{"formula": "rubidium lithium lutetium oxide RbLiLu₂O₄", "sg": "R3m", "xc": "r2SCANh", "magnetization M [Bohr magnetons per atom]": 0.0}
{"formula": "Chevrel-phase HgMo₆S₈", "xc": "r²SCAN", "magnetization M [Bohr magnetons per atom]": 0.0}
{"formula": "nickel manganese fluoride NiMnF₈", "sg": "Imm2", "xc": "r²SCAN", "magnetization M [Bohr magnetons per atom]": 0.0}
{"formula": "cesium rubidium nickel iodide CsRbNi₂I₆", "sg": "P6₃/mmc", "xc": "r2SCAN+rVV10", "magnetization M [Bohr magnetons per atom]": 0.0}
{"formula": "LiTaO₂F₂", "sg": "I-4m2", "xc": "r2SCAN+rVV10", "magnetization M [Bohr magnetons per atom]": 0.0}
{"formula": "barium cerium selenide Ba₃CeSe₇", "sg": "Imm2", "xc": "r2SCAN+rVV10", "magnetization M [Bohr magnetons per atom]": 0.0}
{"formula": "cesium cadmium germanide Cs₂CdGe", "sg": "P-6m2", "xc": "r²SCAN", "magnetization M [Bohr magnetons per atom]": 0.1}
{"formula": "rubidium thallium zinc fluoride RbTlZn₂F₆", "sg": "Fm-3m", "xc": "HSEsol", "magnetization M [Bohr magnetons per atom]": 0.0}
{"formula": "AgMnO4", "sg": "Imma", "xc": "r²SCAN", "magnetization M [Bohr magnetons per atom]": 0.0}
{"formula": "Rh-Ir-Al compound Rh₃IrAl₄", "sg": "P4/mmm", "xc": "r²SCAN", "magnetization M [Bohr magnetons per atom]": 0.0}
{"formula": "strontium magnesium nitride SrMg₅N₄", "sg": "P-3m1", "xc": "r²SCAN", "magnetization M [Bohr magnetons per atom]": 0.0}
{"formula": "cerium gallium antimonide CeGaSb₂", "sg": "C222₁", "xc": "GGA-PBE", "magnetization M [Bohr magnetons per atom]": 0.2}
{"formula": "TlIF₆", "sg": "R3", "xc": "r²SCAN", "magnetization M [Bohr magnetons per atom]": 0.0}
{"formula": "lanthanum chromium technetium oxide La₂CrTcO₈", "sg": "P-1", "xc": "PBE+U", "magnetization M [Bohr magnetons per atom]": 0.0}
{"formula": "zinc-blende GaSb", "sg": "F-43m", "xc": "r2SCAN+rVV10", "magnetization M [Bohr magnetons per atom]": 0.0}
{"formula": "lithium cobalt nickel silicide Li₅CoNi₂Si₄", "sg": "P-3m1", "xc": "r²SCAN", "magnetization M [Bohr magnetons per atom]": 0.0}
{"formula": "LiBF4", "sg": "C2221", "xc": "r²SCAN", "magnetization M [Bohr magnetons per atom]": 0.0}
{"formula": "manganese palladium fluoride MnPdF₄", "sg": "I-4m2", "xc": "r2SCAN+U", "magnetization M [Bohr magnetons per atom]": 0.0}
{"formula": "NiAs-type ZrTe", "sg": "P6₃/mmc", "xc": "r2SCAN+D4", "magnetization M [Bohr magnetons per atom]": 0.0}
{"formula": "Ni2BeB2", "sg": "Cmmm", "xc": "GGA-PBE", "magnetization M [Bohr magnetons per atom]": 0.0}
{"formula": "K-Ga compound K₂Ga₃", "sg": "I4/mmm", "xc": "r2SCAN+rVV10", "magnetization M [Bohr magnetons per atom]": 0.0}
{"formula": "Mn₃Fe₂O₂F₈", "sg": "P2₁/c", "xc": "r2SCAN+U", "magnetization M [Bohr magnetons per atom]": 0.0}
{"formula": "Nb-Rh-Ir compound Nb₆RhIr", "sg": "Pm-3", "xc": "r²SCAN", "magnetization M [Bohr magnetons per atom]": 0.0}
{"formula": "cesium palladium fluoride CsPdF₃", "sg": "I4/mcm", "xc": "r2SCAN+rVV10", "magnetization M [Bohr magnetons per atom]": 0.0}